DFT results

Formula, Space group, System, Method, Result, experiment
BaSiH₂, "Pnma, No. 62", -, DFT (r2SCAN), effective mass of electrons 0.44 m_e, -
Ca₃SnSe₄, "Pm-3m, No. 221", -, r2SCAN+rVV10, E_f -1.9 eV atom⁻¹, -
HfTiOs₂, "P4/mmm, No. 123", -, DFT (r2SCAN), magnetic moment 0.0 μB per atom, -
ScTeCl, Cmcm, -, hybrid DFT (HSE06), computed minimum direct band gap 1.45 eV, -
WReTe₂, "Cm, No. 8", -, r2SCAN+rVV10, volume 26 Å³ per atom, -
PdSnS, P213, -, "r2SCAN, of the electrons alone, at long wavelengths", optical anisotropy Δn 0.000; refractive index 5.246, -
Nb₄CoZn, "P4/mcc, No. 124", -, r2SCAN with the coupling to phonons, γ (r2SCAN) 19.81 mJ/(mol K²), -
SrAl₂Te₄, "I422, No. 97", carriers: electrons, "a calculation of masses (PBEsol's bands fitted to HSE06's, without spin-orbit coupling)", HSE06 electron effective mass along the lightest direction 0.26 m_e; effective mass m* of electrons along the axis of largest mass from the HSE06 hybrid functional 0.31 m_e; conduction-band DOS effective mass from HSE06 0.29 m_e; assured conduction-band density of states effective mass at the HSE06 level 0.29 m_e; HSE06 Fermi surface complexity factor for electrons 1.0; assured N_v*K* for electrons (HSE06) 1.0, -
RuSn₂, "I4/mcm, No. 140", -, PBEsol with the coupling to phonons, Sommerfeld coefficient 6.55 mJ/(mol K²), -
NaBeP, "P4/nmm, No. 129", -, DFT (r2SCAN), computed minimum direct band gap 2.01 eV, -
TeI, "Cm, No. 8", -, optB86b-vdW, E_f -0.1 eV atom⁻¹, "TeI (α, P-1): formation enthalpy -7.95 kJ/mol, or -0.0412 eV/atom (298.15 K, vapour pressure)"
Ba₂AlNbO₆, "Fm-3m, No. 225", -, DFT (LDA), 58.4 nm reflectivity calculated with time-dependent DFT 20.8 %; 30.4 nm reflectivity calculated with time-dependent DFT 1.51 %; TDDFT absorption depth at 58.4 nm 4.3 nm; TDDFT absorption depth at 30.4 nm 17.5 nm, -
Lu3AlN, Pm-3m, -, "phonons alone in r2SCAN, at 300 K", electronic mean free path ℓ at T = 300 K calculated with r²SCAN 8.9 nm, -
K2Sn2O3, I213, -, DFT (r2SCAN), E_f -1.6 eV atom⁻¹, -
CsPd₂Se₃, "R-3m, No. 166", -, r2SCAN+rVV10, "κ-weighted median phonon MFP (r2SCAN, BTE, 300 K) 18.2 nm; average lattice thermal conductivity κ_L at 300 K without isotope scattering (Boltzmann transport equation, r2SCAN) 1.70 W/mK; four-phonon contribution to the total scattering rate of heat-carrying phonons at 300 K (BTE, r2SCAN) 12 %; max. principal κ_L (300 K, BTE, r2SCAN) 2.15 W/mK", -
Mg₃InN, "Pm-3m, No. 221", -, DFT (r2SCAN), magnetic moment 0.0 μB per atom, -
LuTiO3Cl, C2/m, -, DFT (r2SCAN), high-frequency dielectric constant 4.37; minimum optical phonon frequency at q = 0 83 cm-1; maximum zone-center phonon frequency with LO-TO splitting 814 cm-1; minimum eigenvalue of the static dielectric tensor 11.50, -
PdPtI₈, "Cmmm, No. 65", -, rev-vdW-DF2, E_f -0.1 eV atom⁻¹, -
Li₂ZnF₄, "I-42m, No. 121", -, "r2SCAN, of the electrons alone, at long wavelengths", refractive index 1.387; optical anisotropy Δn 0.028, -
PtGeTe, "P2₁3, No. 198", -, DFT (r2SCAN), calculated density 10.52 g/cm³; E_coh per atom 4.42 eV atom⁻¹, -
Na₄TiO₄, "Cmcm, No. 63", -, hybrid DFT (HSE06), computed band gap 4.9 eV, -
CaTiOF₄, "P2₁/c, No. 14", -, DFT (r2SCAN), volume 14 Å³ per atom, -
Cs2SnBiAs, Ima2, -, DFT (r2SCAN), calculated density 4.84 g/cm³; decomposition energy (negative if stable) 19 meV/atom; E_coh per atom 2.45 eV atom⁻¹, -
Tl2(C3H6)(B12H12), P1, -, r2SCAN+rVV10, volume 9 Å³ per atom, -